{"formula": "trigonal CdHgZn₂S₄", "sg": "P3m1", "case": "neutral S vacancy (VS) (next to 4 Zn), 32-atom cell", "xc": "PBEsol", "mean outward shift of the defect site's first shell of neighbours [Å]": -0.062, "largest shift of a host atom [Å]": 0.643}
{"formula": "rhombohedral Au₅Ga", "sg": "R32", "case": "neutral Au vacancy (VAu) (next to 10 Au and 2 Ga), 24-atom cell", "xc": "PBEsol", "mean outward shift of the defect site's first shell of neighbours [Å]": -0.073, "largest shift of a host atom [Å]": 0.166}
{"formula": "trigonal ScInCS", "sg": "P3m1", "case": "neutral C vacancy (VC), 36-atom cell", "xc": "PBEsol", "mean outward shift of the defect site's first shell of neighbours [Å]": -0.051, "largest shift of a host atom [Å]": 0.288}
{"formula": "tetragonal In₂SbAs", "sg": "P-4m2", "case": "neutral In vacancy (VIn), 32-atom cell", "xc": "PBEsol", "mean outward shift of the defect site's first shell of neighbours [Å]": -0.456, "largest shift of a host atom [Å]": 0.595}
{"formula": "hexagonal Pt₂Si₃", "sg": "P6₃/mmc", "case": "neutral Si vacancy (VSi) (6-fold site), 40-atom cell", "xc": "PBE", "mean outward shift of the defect site's first shell of neighbours [Å]": 0.078, "largest shift of a host atom [Å]": 0.082}
{"formula": "L10 NiCu", "case": "neutral antisite Ni on the Cu sublattice (NiCu), 32-atom cell", "xc": "PBEsol", "mean outward shift of the defect site's first shell of neighbours [Å]": -0.012, "largest shift of a host atom [Å]": 0.018}
{"formula": "FeSi-type RuSi", "sg": "P2₁3", "case": "neutral antisite Ru on the Si sublattice (RuSi), 32-atom cell", "xc": "PBEsol", "mean outward shift of the defect site's first shell of neighbours [Å]": -0.006, "largest shift of a host atom [Å]": 0.255}
{"formula": "TaWN2", "sg": "Pmm2", "case": "neutral N vacancy (next to 4 Ta and 2 W), 32-atom cell", "xc": "r2SCAN", "mean outward shift of the defect site's first shell of neighbours [Å]": -0.018, "largest shift of a host atom [Å]": 0.023}
{"formula": "cubic In₄P₃Sb", "sg": "P-43m", "case": "neutral antisite Sb on the P sublattice (SbP), 32-atom cell", "xc": "r2SCAN", "mean outward shift of the defect site's first shell of neighbours [Å]": 0.198, "largest shift of a host atom [Å]": 0.199}
{"formula": "monoclinic In₅As₃Sb₂", "sg": "Cm", "case": "neutral As vacancy (VAs) (site 3 of 3), 30-atom cell", "xc": "PBEsol", "mean outward shift of the defect site's first shell of neighbours [Å]": -0.382, "largest shift of a host atom [Å]": 1.140}
{"formula": "SrCaC2O6", "sg": "Pmc21", "case": "neutral O vacancy (site 1 of 4), 40-atom cell", "xc": "PBE", "mean outward shift of the defect site's first shell of neighbours [Å]": -0.408, "largest shift of a host atom [Å]": 0.773}
{"formula": "orthorhombic LaZnPO", "sg": "Pmmn", "case": "neutral P vacancy (VP), under +0.5% of biaxial strain in the (100) plane (on the ordered crystal's own axes), 32-atom cell", "xc": "PBE", "mean outward shift of the defect site's first shell of neighbours [Å]": -0.171, "largest shift of a host atom [Å]": 0.261}